Simulation summary

r²SCAN gives Ca3Ni2Si4 (C2/m) an electric field gradient (EFG) V_zz at nickel nuclei of -2.94 ×10²¹ V/m², a nickel electric field gradient (EFG) asymmetry parameter of 0.45, a magnitude of C_Q(Ni) of 11.5 MHz and a highest nuclear quadrupole resonance frequency of nickel of 5.95 MHz.
HSE gives Ba2AuF6 (Cmce) a magnitude of the largest Au magnetic moment within atomic spheres of 0.58 μ_B.
r²SCAN gives HoCo2In (Pmma) a ρλ product along the least favorable axis of 102 ×10⁻¹⁶ Ω m².
r²SCAN predicts that Ca2 Ge2 N1 Ni2 (C2/m) has a ρλ product along the least favorable axis of 38.2 ×10⁻¹⁶ Ω m².
r²SCAN predicts that Cu3 Si1 Zn1 (R-3m) has an electron occupation of the 3d subshell per copper atom of 9.8, a mean energy of the filled copper 3d states measured from the Fermi level of -3.72 eV, an electron occupation of the 3d subshell per zinc atom of 10, a mean energy of the filled zinc 3d states measured from the Fermi level of -7.64 eV, an electron occupation of the 3p subshell per silicon atom of 3.3 and a mean energy of the filled silicon 3p states measured from the Fermi level of -4.01 eV.
r2SCAN shifted to the HSE06 gap + SOC predicts that Au2 Cs2 Hg1 (C2/c) has a n(0) of 3.56, a clamped-ion dielectric permittivity ε(∞) of 12.7, a n at 589 nm of 2.54, a Δn (long-wavelength limit) of 0.627, an optical birefringence at 589 nm of 0.805 and a direct optical absorption onset E_onset at 1 μm⁻¹ of 0.60 eV.
r2SCAN+rVV10 gives Lu1 P1 S4 (P-1) an enthalpy of formation of -1.17 eV atom⁻¹.
r2SCAN+rVV10 gives Ba2 Cl6 Li1 Na1 (P2_1/c) an electron occupation of the 5p subshell per barium atom of 6.0, a Ba 5p-band center vs. VBM (occupied states) of -10.40 eV, an electron occupation of the 3p subshell per chlorine atom of 5.8 and a Cl 3p-band center vs. VBM (occupied states) of -1.04 eV.
r²SCAN gives Ba2 Sr1 (I4/mmm) a Ba–Sr nearest-neighbor distance of 4.32 Å.
r2SCAN+U gives F2 Li1 Ni1 O1 (P2_1/c) an effective electron mass in the b direction of 3.9 m_0, an electron effective mass m_e* at 3° from a of 4.2 m_0 and an electron effective mass along a direction 3° from the reciprocal axis c* of 24 m_0.
r²SCAN gives Nb5 Ta1 W2 (I4/mmm) an enthalpy of formation of -0.01 eV atom⁻¹.
r²SCAN predicts that ThCoGe (Cmcm) has a magnitude of the Co spin magnetic moment with spin-orbit coupling of 0.98 μ_B and a total m_s (with SOC) of 0.79 μB per formula unit.
r2SCAN + SOC predicts that Al1 F5 Pb1 (I4/m) has a valence-band spin splitting of 0.00 meV, an α (VB spin splitting) of 0.00 eV Å, a spin-orbit-induced spin splitting in the conduction band of 0.00 meV and a coefficient α of the linear-in-k spin splitting in the conduction band of 0.00 eV Å.
r²SCAN gives Al1 Ga1 Sc6 (Pm-3) an enthalpy of formation of -0.25 eV atom⁻¹.
r²SCAN predicts that Ga1 Mn1 (I4/mmm) has a maximum spin moment within an atomic sphere of 3.66 μ_B.
r²SCAN predicts that Mo8 Ta3 (C2/m) has an enthalpy of formation of -0.14 eV atom⁻¹.